Simulation summary

With PBEsol on HSE06 geometries, we obtain for an indium-vacancy complex (v(Ge)–In(Ge)) in Ge (at the measured lattice, charge 0, spin 1/2, about C2h symmetry) (remark: probably depends on the cell's size; sensitive to the k-mesh) a net spin on all the Ge atoms of 0.99 electrons and a net spin on all the In atoms of 0.01 electrons.